{"compound": "monoclinic hafnium dioxide", "system": "Mg at the Hf position (MgHf), charge state +1, 1 unpaired electron", "method": "PBEsol", "remark": "rough, as a distortion around the defect is nearly unstable", "stretching force constant between Mg and O (the nearest O) [eV/Å²]": 5.9, "stretching force constant between Mg and O (the 2nd to 3rd nearest O) [eV/Å²]": 2.9, "stretching force constant between Mg and O (the 4th nearest O) [eV/Å²]": 1.9, "stretching force constant between Mg and O (the 5th nearest O) [eV/Å²]": 0.5, "stretching force constant between Mg and O (the 6th nearest O) [eV/Å²]": -0.2, "stretching force constant between Mg and O (the 7th nearest O) [eV/Å²]": 0.7}